- HfO2(001) (monoclinic, clean surface), F atom (bonded to 2 Hf of the surface; one of 3 alike) of reacted NF3 (split into N (on O) and 3 × F (on Hf)), coverage 0.95 per nm²: r2SCAN ΔSCF on r2SCAN+rVV10 geometries (remark: its lab check passed, but had no case like this; the surface is metastable, as it has a lower form; other products may be lower) core-level F 1s binding energy (from the vacuum level of the adsorbate-free surface, calibrated to one measured line) 690.57 eV
- OOH on Cl-precovered Ru(0001) (5.9 Cl/nm²), 1.02 nm² cell: rev-vdW-DF2 (remark: this method missed its lab check on clean surfaces; an adsorbed state may be short-lived; a bond is so stretched that an adsorbate may be little more than its pieces; includes a transfer of charge that depends on the cell, and is probably overstated) change in adsorption energy from the clean surface (positive if weaker) 0.53 eV
- Ta(CH3)3Cl2_ad → Ta(CH3)2Cl2_ad + CH3_ad on Cl-precovered TaSi2(10-12) (Si-term., 7.9 Cl_ad/nm²), 1.53 nm² cell: harmonic transition-state theory on rev-vdW-DF2 (remark: this method missed its lab check on clean surfaces' barriers; the surface itself rearranges; the layer rearranges into a lower form than its reference; counts from the reactant's rearranged layer; the top may be too high, as its layer is in a higher form than the reactant's; may include a further rebuilding of the surface; DFT didn't follow the whole path; may be too fast, as any rise to the separated fragments isn't counted) log10 of the forward rate constant in s⁻¹ (200 °C) 1.4, log10 of the forward rate constant in s⁻¹ (300 °C) 3.1, log10 of the forward rate constant in s⁻¹ (400 °C) 4.3
- monoclinic ZrO2 (space group P21/c, monoclinic), niobium-hydrogen pair (Nb_Zr–H_i), charge +1, spin 1/2, about C1 symmetry, nucleus: Zr with 7 O at 2.05 to 2.26 Å, 3.54 Å from the atom with the most spin: DD-PBE0 on HSE06 geometries (remark: hardly checked against measurements for such a metal; the isotropic part is numerically unsure by about 3 MHz; the isotropic part lacks core polarization) isotropic ⁹¹Zr hyperfine coupling a -6.65 MHz
- bare TiN(100), surface N atom (bonded to 5 Ti, and to B of the adsorbate; level with the adsorbate-free surface's top heavy atom) beside the adsorbed product of the step BCl3 → BCl2* + Cl*, coverage 0.86 per nm²: r2SCAN on r2SCAN+rVV10 geometries (remark: the product may have lower forms) Bader charge of N (ground state) -2.01 e, Bader charge of N (with the core hole, counting its charge) -1.63 e
- wurtzite GaN (space group P63mc), In on Ga's site next to a vacancy of Ga, charge -1, spin 1, about Cs symmetry, nucleus: Ga with 4 N at 1.87 to 1.97 Å, 3.86 Å from the atom with the most spin: PBEsol on HSE06 geometries quadrupole coupling eQVzz/h of ⁶⁹Ga -24.1 MHz, net spin on the atom (in its Voronoi cell) -0.001 electrons
- TiO2:In,Mo (α-PbO2 type, 2 In_Ti + 1 Mo_Ti per 16 f.u.), lowest arrangement found, stress-free: HSE06 on r2SCAN+rVV10 geometries (remark: the same calculation in r2SCAN+rVV10 missed its lab check; the rutile cell can't hold a distortion that may lower it; these methods wrongly put other TiO2 phases below rutile; the α-PbO2-type cell's phonons weren't tested) energy relative to the rutile phase -32.4 meV per formula unit
- hydroxylated bixbyite Y2O3(111), with 3.1 bridging OH per nm², after replacing 2.1 OH per nm² by Br, reaction OH(surface) + HBr(g) → Br(surface) + H2O(g), 1.94 nm² cell: rev-vdW-DF2//r2SCAN+rVV10 (remark: not checked against measurements) mean reaction energy (from zero up to this coverage) -0.90 eV, mean reaction energy (from 1.0 per nm² up to this coverage) -0.71 eV
- outward O diffusion at the mixed Ru/Si-terminated (110) surface of CsCl-type RuSi, the most weakly bound atom of an adsorbed layer of 5.5 O atoms/nm² (4 per cell), with the others left on the surface, from its most stable site 2.15 to 4.3 Å deep to that on the surface: r2SCAN+rVV10 on rescaled rev-vdW-DF2 geometries (remark: not checked against measurements; the layer reconstructs the surface, and other reconstructions may be lower; not the effective barrier, as the route passes a lower minimum that would trap the atom) energy of the saddle point relative to the starting site (without zero-point energy) 0.45 eV
- amorphous SiO2 with an areal fluorine density of 4.1 atoms/nm², etch step (*O)SiF3 + CF2(g) → SiF3-CF2-*O (CF2 inserting into the Si-O back bond; once the site has reacted with 2 HF), at a site with one Si that starts bonded to F at 1.56, F at 1.57, F at 1.57 and O at 1.60 Å, whose 1.60 Å bond breaks, 1.45 nm² cell: HSE06-D3(BJ)//r2SCAN+rVV10 (remark: not checked against measurements; one patch of a glass that a learned potential made; one site of one small amorphous model; the surface is metastable, as it has a lower form) adsorption energy before reaction (negative if bound) -0.23 eV, reaction energy (from the separated reactants to the product) -0.41 eV
- CuAl2 (space group I4/mcm, tetragonal), pair of substitutional tungsten (replacing aluminum) and interstitial oxygen atoms, θ phase structure, 96-site supercell: PBEsol on rescaled r2SCAN geometries (remark: not checked against measurements; the interaction reaches far, so further shells and periodic images may matter) binding energy (of the most stable configuration found, positive if they attract) 0.164 eV
- reaction Co(acac)2(g) + CH3OH(g) → Co(s) + 4 C2H4(g) + 2 CO2(g) + HCHO(g), acac: acetylacetonate: ωB97M-V with measured sublimation enthalpies (remark: this method missed its lab check) reaction enthalpy at 298 K 2.97 eV
- zinc-blende GaAs (space group F-43m), B on Ga's site next to O on As's site, charge +1, Cs symmetry, local vibrational mode: the 4th highest of 4: r²SCAN (remark: the structure may be metastable in r2SCAN) harmonic wavenumber 370 cm-1, harmonic wavenumber (¹⁸O in place of ¹⁶O at the defect's O) 364 cm-1, harmonic wavenumber (¹⁰B in place of ¹¹B at the defect's B) 379 cm-1
- F/Si(110) at a coverage of one F on every top-layer Si atom, etch step (*Si)(*SiF)2SiF + Cl2(g) → (*Si)(*SiF)SiClF + *SiClF (Cl2 breaking the Si-Si chain bond), 1.25 nm² cell: RPBE//r2SCAN+rVV10 (remark: not checked against measurements; other bonds change too) reaction energy (from the separated reactants to the product, at the best site found) -0.67 eV
- CoSi2 (space group Fm-3m, cubic), randomly distributed substitutional Ni on Co sites, 25.1 per 100 lattice sites, or 75% of the Co sites: GGA-PBEsol root-mean-square displacement of the atoms from their lattice sites 0.02 Å, largest principal strain against the perfect crystal at equal volume (in any cell, uncertain by up to 2 points) 0.3 %
- vacuum-separated Hf0.5Zr0.5O2 (001) slab containing 6 cation planes and constructed from the non-centrosymmetric orthorhombic structure (space group Pca2_1), polar axis c, Hf and Zr in alternate planes, 1×2 cell, with 2 × (OH⁻ added on the positive face and H⁺ added on the negative face), doped with 2 La for Hf and 1 O vacancy per 53 Å² cell, dopants in the outermost cation layer at the polarization's negative face: PBEsol on r2SCAN+rVV10 geometries (remark: the same calculation in r2SCAN+rVV10 missed its lab check; includes a rearrangement of a face with the dopants in the middle) segregation energy from the film's middle (negative if favorable) -0.752 eV per La